Computed values

Task: estimate the PBEsol result for monoclinic BPS2O2 (space group C2, monoclinic).
Answer: O–neighbour distance averaged over the 2 closest atoms 1.522 angstrom and S–neighbour distance averaged over the 2 closest atoms 1.985 angstrom